| Crystal | Case | Method | Remark | C 1s core ionization energy (relative to the vacuum level of the surface with no adsorbate, calibrated using one experimental peak) [eV] |
|---|---|---|---|---|
| (101)-oriented α-cristobalite SiO2 with a single-silanol surface concentration of 4.9 × 10¹⁴ cm⁻² | C atom (in C2H8NSi; bonded to 3 H and C) of the adsorbed product of the step O-SiH2(NEt2)* → O-SiH2(NHEt)* + CH2=CH2 (earlier: SiH2(NEt2)2 binds at O-H and loses NEt2 as HNEt2), at a coverage of 0.61/nm² | HSE06 ΔSCF on r2SCAN+rVV10 geometries | its lab check passed, but had no case like this; the product may have lower forms | 290.50 |